tetragonal FrK$_{2}$NbO$_{4}$ (space group I$\bar{4}$2m, #121) / PBEsol / B$_{0}$: 32 GPa
tetragonal La$_{2}$Os$_{4}$Ga$_{3}$CuC$_{2}$ (space group I4mm, #107) / r2SCAN / DOS within ~0.4 eV of E$_{F}$: 0.309 states/eV per atom
Pt5Ni7 (space group C2/m) / r2SCAN / DOS within ~0.4 eV of E$_{F}$: 0.964 states/eV per atom / spin polarization around the Fermi energy: -60.57 % / maximum site-projected spin moment: 0.999 μ_B
PtZn3 (space group I4/mmm) / HISS / DOS within ~0.4 eV of E$_{F}$: 0.172 states/eV per atom
rhombohedral Mg$_{2}$CrCo$_{3}$S$_{8}$ (space group R$\bar{3}$m, #166), neutral antisite S on the Mg sublattice, 28-atom cell / PBEsol+DMFT (remark: not the ground state) / maximum dynamically screened moment of a d shell in the paramagnetic state: 3.088 μ_B / maximum instantaneous local moment of a d shell: 3.309 μ_B
tetragonal FePtNi$_{2}$ (space group I4/mmm, #139) / PET-OMat-S (machine-learned potential) / elastic constant C$_{44}$: 145.1 GPa / Poisson's ratio (Hill): 0.261 / speed of sound (longitudinal, polycrystalline): 4.952 km s⁻¹ / polycrystalline shear wave velocity: 2.818 km s⁻¹ / Debye temperature Θ$_{D}$ from the average sound velocity: 408.2 K
VFeIrRh (space group I-4m2) / PBEsol (remark: doubtful) / DOS within ~0.4 eV of E$_{F}$: 0.915 states/eV per atom / maximum site-projected spin moment: 2.315 μ_B
monoclinic CaFeTaO$_{5}$ (space group C2/c, #15), neutral antisite Fe on the Ca sublattice, 32-atom cell / r2SCAN / M$_{tot}$ per cell: 4 μ_B / maximum site-projected spin moment: 3.992 μ_B / median energy of optical excitations: 5.695 eV